{"compound": "SiO2", "space_group": "I41/amd", "method": "PBEsol+D3", "ΔE relative to P41212 [meV atom⁻¹]": -19.06}